DFT results

When tetragonal strontium tin oxide in I4/mcm (external pressure of 6 GPa) is calculated with mBJ, the median optical transition energy E_med is 11.17 eV. We ran GGA-PBEsol on InCsSe in P4/nmm and found that its median optical transition energy E_med is 3.144 eV. We ran GGA-PBEsol on AlGa2B2N5 in Imm2 (under +5.4% shear between [010] and [001]) and found that its median optical transition energy E_med is 8.832 eV, its strain energy Es is 17.21 meV per atom and its shear component of the stress tensor is 11.61 GPa. When PbHfO3 in R3c is calculated with GGA-PBEsol, the median optical transition energy E_med is 6.282 eV. We ran HSE06+BSE on Bi2InO4F in C2/m (+1.6% biaxial strain in the (001) plane) and found that its median optical transition energy E_med is 5.999 eV. When cinnabar CdTe in P3121 is calculated with SCAN+rVV10, the median optical transition energy E_med is 3.536 eV. When BiMgRbCl6 in P312 (external pressure of 3 GPa) is calculated with GGA-PBEsol, the median optical transition energy E_med is 7.996 eV. We ran r2SCAN+D3(BJ) on selenium(IV) oxide (SeO2) in Pmc21 ((100) in-plane biaxial strain of -1.5%) and found that its median optical transition energy E_med is 7.248 eV, its strain energy Es is 1.872 meV per atom and its mean in-plane stress (negative in compression) is -1.026 GPa. When VTaNa2S4 in P-6m2 is calculated with r2SCAN meta-GGA (remark: doubtful: the cell isn't fully relaxed), the median optical transition energy E_med is 2.743 eV. When Al2ScLaO6 in P-3m1 (+1.5% [11-20] uniaxial strain) is calculated with GGA-PBEsol, the median optical transition energy E_med is 8.684 eV, the strain energy Es is 0.942 meV per atom and the uniaxial tensile stress (negative in compression) is 1.813 GPa. When ordered Mg0.25Cd0.75Se0.5Te0.5 in Cmm2 is calculated with mBJ, the median optical transition energy E_med is 5.570 eV. When wurtzite GaAs in P63mc (+3.6% shear strain between [0001] and [1-100]) is calculated with GGA-PBEsol, the median optical transition energy E_med is 3.527 eV, the strain energy Es is 3.102 meV per atom and the shear component of the stress tensor is 1.196 GPa. When Tl2PtF6 in P-3m1 (+3% [1-100] uniaxial strain) is calculated with HSE06+BSE, the median optical transition energy E_med is 6.889 eV. When aluminium tetraoxycarbide (Al4CO4) in Cmc21 is calculated with v2-sregTM, the median optical transition energy E_med is 9.107 eV. We ran r2SCAN+D3(BJ) on sulphur (S) in Cmcm and found that its median optical transition energy E_med is 3.420 eV. We ran GGA-PBEsol on ordered In0.5Ga0.375Al0.125As in P-4m2 and found that its median optical transition energy E_med is 3.544 eV. We ran rev-vdW-DF2 on Mg2Ge3ZnO6 in Pm and found that its median optical transition energy E_med is 5.573 eV and its reciprocal of the direction-averaged inverse hole effective mass is 1.263 m_e. We ran mBJ on PdGeS in Pca21 and found that its median optical transition energy E_med is 2.442 eV. We ran OFR2 on gold trichloride (AuCl3) in P21/c and found that its median optical transition energy E_med is 4.155 eV. We ran r2SCAN meta-GGA on dibarium germanate (Ba2GeO4) in I4/mmm and found that its median optical transition energy E_med is 9.351 eV. We ran r2SCAN meta-GGA on tungstic oxide (WO3) in P6322 (remark: doubtful: two programs disagree under PBEsol) and found that its median optical transition energy E_med is 4.330 eV. When 2H-tungsten telluride is calculated with HSE06 hybrid DFT, the median optical transition energy E_med is 4.123 eV. When cubic germanium monotelluride is calculated with rev-vdW-DF2, the median optical transition energy E_med is 1.253 eV. When chalcopyrite silver gallium diselenide is calculated with GGA-PBEsol, the median optical transition energy E_med is 3.761 eV. We ran mBEEF on tetrabromosilane (SiBr4) in C2/c and found that its median optical transition energy E_med is 9.886 eV. We ran GGA-PBEsol on strontium orthogermanate (Sr2GeO4) in I4/mmm and found that its median optical transition energy E_med is 9.200 eV. When ordered CuIn0.5Al0.5Se2 in Fmm2 is calculated with r2SCAN meta-GGA, the median optical transition energy E_med is 4.638 eV. When cubic antiperovskite Ca3GeO in Pm-3m is calculated with mTASK (remark: doubtful), the median optical transition energy E_med is 3.679 eV. We ran r2SCAN+D3(BJ) on Sc3SbSe2Te4 in Pm and found that its median optical transition energy E_med is 3.252 eV. When monosilane (SiH4) in C2/c (external pressure of 8 GPa) is calculated with HSE06+BSE, the median optical transition energy E_med is 7.233 eV. We ran r2SCAN meta-GGA on scheelite-type ZnSrF4 ((100) in-plane biaxial strain of +1%) and found that its median optical transition energy E_med is 14.25 eV, its strain energy Es is 0.335 meV per atom and its mean in-plane stress (negative in compression) is 0.723 GPa. When Cd3GeS3Te in Amm2 (constrained to the Cd3SnS3Te lattice) is calculated with HSE06+BSE, the median optical transition energy E_med is 3.343 eV.